According to r²SCAN+rVV10, Sb3 Te1 Y4 (space group #47) has a shear modulus of 41.7 GPa, a Young's modulus of 104 GPa, a Poisson ratio of 0.24, a density of 5.99 g/cm³, a hydrostatic bulk modulus of 66.7 GPa and a universal anisotropy index of 1.2.

According to r²SCAN, BaCuF5 (space group Immm) has an electron density of states mass of 14 m_e, an effective density of conduction states at 300 K of 1.3e+21 per cm³, a hole mass of 2.2 m_e, a hole density of states mass of 13 m_e, an effective density of valence states at 300 K of 1.1e+21 per cm³ and a distance to the next valence band of 1.12 eV.

According to r²SCAN, CaNi4As2 (space group P42/mnm) has an interband ε2 (0.5 eV) of 91, an interband ε2 (0.75 eV) of 54, an interband ε2 (1 eV) of 37, an interband ε2 (1.25 eV) of 27, an interband ε2 (1.5 eV) of 17 and an interband ε2 (2 eV) of 15.

At the r²SCAN level, Cu2 Zn1 (space group #63) shows an energy of formation of -0.08 eV per atom.

At the r²SCAN level, TaW2Mo5 (space group I4/mmm) shows an absorption of a small sphere in water (400 to 700 nm) of 9.7 μm²/μm³ and an absorption of a small sphere in water (700 to 1350 nm) of 4.2 μm²/μm³.

According to r²SCAN, LaPt2AuSi (space group P4/nmm) has a bulk modulus of 139 GPa.

At the HSE level, Ag2Cr3NbS8 (space group P2/m) shows a calculated least direct gap of 0.86 eV.

According to r²SCAN+rVV10, Co1 Ta1 Te2 (space group #156) has a bulk modulus of 51 GPa.